DFT results

crystal  space group  system  theory  remark  result  measured
MgB2H8  P42nm  +1% biaxial strain in the (100) plane, other dimensions held  HSE06@PBE  -  calculated band gap 6.67 eV  -
L10 FeNi  P4/mmm  at 1.5 GPa  DFT (r2SCAN)  -  lattice constant a 2.509 Å; lattice constant c 3.521 Å; density 8.583 g/cm³; mean distance to the nearest neighbour 2.499 Å; mean distance from the Ni site to its 12 nearest neighbours 2.502 Å  FeNi (tetrataenite, P4/mmm) at ambient pressure: density 8.275 g/cm³ (calculated from cell); FeNi (tetrataenite, tetraauricupride type, P4/mmm) at ambient pressure: a = 2.533, c = 3.582 Å (primitive tetragonal cell, Z=1)
ordered Mg0.5Hg0.5S  R3m, no. 160  -  DFT (PBEsol)  -  lowest optical phonon at the zone centre (negative if imaginary) 43.71 cm⁻¹  -
intermetallic Hf2Ag  I4/mmm, no. 139  P = 1.5 GPa  DFT (PBEsol)  -  density of states within about 0.2 eV of the Fermi level 0.414 states/eV per atom; mean Fermi velocity 4.752 10⁵ m/s  -
intermetallic NbOs2  Fd-3m, no. 227  -  DFT (PBEsol)  -  density of states within about 0.2 eV of the Fermi level 0.999 states/eV per atom  -
PNbS4  I-4, no. 82  (001) in-plane biaxial strain of +2%, no out-of-plane cell relaxation  DFT (r2SCAN)  -  energy relative to the unstrained cell 1.840 meV/atom; mean in-plane stress, positive in tension 0.554 GPa  -
NbMo2ReS8 (niobium molybdenum rhenium sulfide)  -  two-dimensional structure  DFT (PBEsol)  doubtful  hole mass (harmonic mean over directions) 3.206 m_e  -
VPt2Si3  Pmc21  +1% biaxial strain in the (001) plane  DFT (r2SCAN)  -  longest distance from Si to its first shell of neighbours 2.996 Å; strain normal to the (001) plane -0.610 %  -
4H diamond (C)  -  -  rev-vdW-DF2  -  bulk modulus 430 GPa  C (diamond): bulk modulus 443 GPa (isothermal)
AuSe2  Pnnm  -  PET-OMat-S (machine-learned potential)  -  volume 27.2 Å³/atom  -
cubic CsSnBr3  Pm-3m, no. 221  -  WC  -  mean electron mass 0.12 m_e  -
MoReSe4 (molybdenum rhenium selenide)  Cm, no. 8  uniaxially strained by -3.6% along [100]  SCAN  -  density of states within about 0.2 eV of the Fermi level 0.415 states/eV per atom  -
Rb3TiF7  P4/mbm  -1% uniaxial strain along [100]  DFT (PBE)  doubtful: the differences between the cells may be largely numerical noise or rounding  hole mass (harmonic mean over directions) 5.001 m_e  -
CdZn5O6  Pmm2  +2.4% biaxial strain in the (001) plane  PET-OMAD-S (machine-learned potential)  -  volume 12.5 Å³/atom  -
Hf4NbN5  I4/mmm  -  DFT (PBEsol)  -  volume 11.2 Å³/atom  -
Ba2FeVO6  Pmm2  -2.4% uniaxial strain along [100]  DFT (LDA)  -  net moment 0.37 μB/atom  -